A F_O-N_O pair in monoclinic ZrO2 (space group P2_1/c) (charge -1, spin 1/2, on the O site with 4 Zr at a mean 2.21 Å and the O site with 3 Zr at a mean 2.09 Å, about C1 symmetry, nucleus: Zr with 7 O at 2.08 to 2.26 Å, 3.24 Å from the atom with the most spin) was studied in PBEsol on HSE06 geometries (remark: not checked against measurements), where its ⁹¹Zr quadrupole coupling constant C_Q equals -15.1 MHz.